crystal & symmetry & system & functional & remark & Cd site-projected magnetic moment inside the PAW augmentation sphere, defect charge +1 [μB] \\
\hline
monoclinic ordered Sc0.125Al0.875N & Cm & scandium-site cadmium (CdSc), alloy with ordered site occupancies & DFT-r2SCAN & the spin is unsure; this charge state isn't settled & 0.12 \\